Simulation summary

Crystal  Symmetry  System  Method  Remark  Result
InAl5N6  P3m1  Zn substituting for In, 1 in 4  PBE  -  theoretical largest E<sub>g</sub> near the Fermi energy 1.715 eV; theoretical energy separation between the highest filled and lowest empty states 0.000 eV
Ge<sub>2</sub>Si  C2/m  gallium substitutional on germanium (Ga<sub>Ge</sub>) (next to 3 Ge and 1 Si), biaxial ε<sub>∥</sub> = +0.5% in (001) ({311} in cubic indices), 1/24 substitution  PBEsol  -  theoretical largest E<sub>g</sub> near the Fermi energy 0.341 eV; theoretical energy separation between the highest filled and lowest empty states 0.000 eV
ScInCS  P3m1  neutral sulfur vacancy (V<sub>S</sub>), 36-atom simulation cell  r²SCANh  -  theoretical largest E<sub>g</sub> near the Fermi energy 1.529 eV; theoretical energy separation between the highest filled and lowest empty states 1.529 eV
KCrP2S7  C2  As substituting for S (site 4 of 4), 14.3% As  PBEsol0  -  theoretical largest E<sub>g</sub> near the Fermi energy 2.483 eV; theoretical energy separation between the highest filled and lowest empty states 2.483 eV; total spin magnetic moment of the cell 2 Bohr magnetons; highest spin magnetic moment among all atomic sites 3.085 Bohr magnetons
LaYAl<sub>2</sub>O<sub>6</sub>  R32  neutral yttrium on the lanthanum site (Y<sub>La</sub>), 40-atom simulation cell  optB88-vdW  -  theoretical largest E<sub>g</sub> near the Fermi energy 4.888 eV; theoretical energy separation between the highest filled and lowest empty states 4.888 eV
In<sub>5</sub>AlP<sub>4</sub>As<sub>2</sub>  P3m1  -  HSE06+D3(BJ)  -  theoretical largest E<sub>g</sub> near the Fermi energy 1.255 eV; theoretical energy separation between the highest filled and lowest empty states 1.255 eV
GeSi<sub>2</sub>O<sub>6</sub>  C2  aluminum substitutional on germanium (Al<sub>Ge</sub>), site fraction 1/4  PBE+D3(BJ)  -  theoretical largest E<sub>g</sub> near the Fermi energy 4.554 eV; theoretical energy separation between the highest filled and lowest empty states 0.000 eV
RbAuO  I4/mmm  fluorine substitutional on oxygen (F<sub>O</sub>), F doping level: 25%  HSE06@PBE  doubtful  theoretical largest E<sub>g</sub> near the Fermi energy 1.079 eV